Computed values

| compound | space group | method | enthalpy of formation [eV/atom] | expt. |
|---|---|---|---|---|
| monoclinic Zr$_5$Pt | Cm, No. 8 | DFT (r2SCAN) | -0.34 | - |
| Na4Fe2O5 | P21/c | r²SCAN+U | -1.72 | - |
| Ba2CuO2I | P21/m | r²SCAN+rVV10 | -2.16 | - |
| rhombohedral Rb$_2$CaMnI$_6$ | R$\bar{3}$, No. 148 | r²SCAN+U+rVV10 | -1.47 | - |
| HfAuZn | P-62m | DFT (r2SCAN) | -0.47 | - |
| triclinic LaFeSn$_2$ | P$\bar{1}$, No. 2 | DFT (r2SCAN) | -0.41 | - |
| cubic KLi$_4$Cu$_3$F$_{12}$ | Im$\bar{3}$, No. 204 | DFT (r2SCAN) | -2.47 | - |
| orthorhombic Mg$_2$ZnSi | Amm2, No. 38 | DFT (r2SCAN) | -0.07 | - |
| tetragonal Y$_2$AgZn$_3$Ga$_4$ | P$\bar{4}$m2, No. 115 | DFT (r2SCAN) | -0.47 | - |
| monoclinic K$_2$Pb$_2$SeS$_2$ | C2/m, No. 12 | r²SCAN+rVV10 | -0.87 | - |
| tetragonal Sr$_2$Pd$_4$Zn$_3$Ge | P$\bar{4}$m2, No. 115 | DFT (r2SCAN) | -0.61 | - |
| hexagonal Mg$_4$Ru$_2$GeSi | P$\bar{6}$m2, No. 187 | DFT (r2SCAN) | -0.30 | - |
| TiNi5Pt6 | Cmmm | DFT (r2SCAN) | -0.37 | - |
| rhombohedral Zr$_2$Co$_3$Ni | R$\bar{3}$m, No. 166 | DFT (r2SCAN) | -0.26 | - |
| tetragonal Sr$_2$InGa$_3$Al$_4$ | P$\bar{4}$m2, No. 115 | DFT (r2SCAN) | -0.37 | - |
| orthorhombic DyGa | Cmcm, No. 63 | DFT (r2SCAN) | -0.75 | - |
| rhombohedral Zr$_2$CSe | R$\bar{3}$m, No. 166 | DFT (r2SCAN) | -1.32 | - |
| rhombohedral ScHf$_2$Ir$_4$Zn | R$\bar{3}$m, No. 166 | DFT (r2SCAN) | -0.92 | - |
| C4H21NO6 | P21/m | r²SCAN+rVV10 | -0.67 | - |
| monoclinic La$_2$Ag$_7$Al$_3$ | P2/m, No. 10 | DFT (r2SCAN) | -0.31 | - |
| Heusler MgNi$_2$Sb | - | DFT (r2SCAN) | -0.20 | - |
| Li4Sc3GaS8 | R-3m | DFT (r2SCAN) | -1.75 | - |
| orthorhombic SiCl$_3$F | Pnma, No. 62 | r²SCAN+rVV10 | -1.96 | - |
| monoclinic Ni$_4$PdPt | C2/m, No. 12 | DFT (r2SCAN) | -0.03 | - |
| CoFe3Cr2(PO4)6 | R3 | r²SCAN+U | -2.20 | - |
| orthorhombic Ca$_2$YZn$_4$Ge$_4$ | Immm, No. 71 | DFT (r2SCAN) | -0.54 | - |
| tetragonal FrSH | I4/m, No. 87 | r²SCAN+rVV10 | -0.93 | - |
| orthorhombic Rb$_5$LaO$_4$ | Pmmn, No. 59 | r²SCAN+rVV10 | -1.80 | - |
| monoclinic FrGaSe$_2$ | C2/c, No. 15 | r²SCAN+rVV10 | -1.13 | - |
| monoclinic HfI$_4$ | C2/c, No. 15 | r²SCAN+rVV10 | -1.02 | formation enthalpy -493.7 kJ/mol, or -1.023 eV/atom (298.15 K) |
| tetragonal TiFe$_4$P$_2$ | P4$_2$/mnm, No. 136 | DFT (r2SCAN) | -0.48 | - |
| monoclinic Au$_3$ZnGa | P2$_1$/m, No. 11 | DFT (r2SCAN) | -0.15 | - |